Relaxed structures from a DFT study of one impact of a neutral 50 eV Ar atom on α-cristobalite SiO2(101) with 4.9 single silanols per nm², after adding 2.5 HF per nm²; incident along the normal, on a line that passes 1.30 Å from O 1.1 Å below the top and 0.26 Å from Si 2.1 Å below the top

They can include metastable forms, forms that only their symmetry keeps from distorting, and reference structures, such as a clean host or a free molecule. Many lattices were held, and may come from another functional. Learned potentials proposed many of the starting structures, and made any amorphous part.

A slab after an impact (4 F, 20 H, 64 O and 32 Si atoms), relaxed in r2SCAN with the first 40 atoms held:
120
Lattice="-2.0524 12.6918 0 -12.8567 0 0 0 0 23.3" pbc="T T F"
H -5.777 2.814 2
H -9.504 5.987 2
H -13.231 9.16 2
H -4.102 12.333 2
H -11.127 0.184 2.474
H -1.997 3.357 2.474
H -5.725 6.53 2.474
H -9.452 9.703 2.474
O -6.996 1.102 3.332
O -10.724 4.275 3.332
O -1.594 7.448 3.332
O -5.321 10.621 3.332
Si -6.268 2.542 3.355
Si -9.995 5.715 3.355
Si -13.722 8.888 3.355
Si -4.593 12.061 3.355
Si -10.603 0.295 3.843
O -3.59 0.518 3.774
Si -1.473 3.467 3.843
O -7.317 3.691 3.774
Si -5.201 6.64 3.843
O -11.045 6.864 3.774
Si -8.928 9.813 3.843
O -1.915 10.037 3.774
O -12.857 2.816 3.898
O -3.727 5.989 3.898
O -7.455 9.162 3.898
O -11.182 12.335 3.898
Si -7.625 0.017 4.345
O -10.474 1.84 4.29
Si -11.352 3.19 4.345
O -1.344 5.013 4.29
Si -2.223 6.363 4.345
O -5.071 8.186 4.29
Si -5.95 9.536 4.345
O -8.799 11.358 4.29
O -5.051 2.577 4.414
O -8.778 5.75 4.414
O -12.506 8.923 4.414
O -3.376 12.096 4.414
Si -2.07 11.261 4.809
Si -3.754 1.717 4.861
O -2.446 2.673 4.864
Si -7.475 4.889 4.855
O -6.173 5.85 4.864
Si -11.196 8.065 4.859
O -9.9 9.023 4.861
O -13.625 12.189 4.881
O -7.582 0.66 5.816
O -5.908 10.159 5.843
O -11.382 3.79 5.851
O -2.195 6.959 5.859
O -3.923 1.109 6.336
O -7.639 4.299 6.349
O -11.345 7.503 6.365
O -2.306 10.722 6.365
Si -8.089 0.549 7.349
Si -6.516 9.966 7.341
Si -11.893 3.673 7.376
Si -2.711 6.713 7.374
O -7.238 8.523 7.382
O -12.77 2.315 7.535
O -3.422 5.277 7.485
O -10.952 11.846 7.544
O -9.144 1.768 7.596
Si -7.005 4.494 7.834
O -12.848 4.924 7.755
Si -10.698 7.771 7.84
O -3.752 7.902 7.764
O -7.475 11.15 7.772
Si -3.444 1.216 7.884
O -5.552 3.799 7.949
Si -2.277 11.207 7.861
O -1.898 0.541 7.966
O -9.281 7 7.994
O -10.522 9.325 8.124
O -6.821 6.063 8.161
O -3.14 2.778 8.271
O -14.432 12.526 8.333
O -6.849 0.706 8.361
O -10.648 3.738 8.4
O -1.496 6.914 8.432
Si -7.749 7.372 8.404
O -5.25 9.958 8.385
Si -0.498 1.193 8.528
Si -4.044 4.116 8.455
Si -9.326 2.871 8.753
Si -12.998 6.127 8.818
Si -4.01 9.069 8.826
Si -10.673 10.806 8.786
O -4.457 0.523 8.858
O -8.033 3.819 8.892
O -11.741 7.112 8.899
O -2.728 10.123 8.906
Si -7.916 12.194 9.005
O -9.318 11.257 9.506
O -11.981 10.678 9.73
O -3.944 4.538 10.011
O -7.495 7.728 9.954
O -0.444 1.547 10.079
F -9.582 2.177 10.148
F -13.167 5.54 10.286
F -4.156 8.513 10.291
H -12.348 11.426 10.262
H -1.022 2.274 10.535
H -4.623 5.147 10.455
H -7.911 8.449 10.537
F -7.346 11.863 10.51
H -6.323 6.633 10.807
H -2.623 3.688 10.906
H -11.864 0.497 10.988
O -1.779 3.351 11.298
H -1.207 4.137 11.333
O -5.623 6.119 11.281
H -8.129 10.399 11.265
O -13.267 12.518 11.287
O -8.379 9.521 11.635
H -5.102 6.802 11.732
H -9.348 9.567 11.673
H -13.622 12.174 12.12
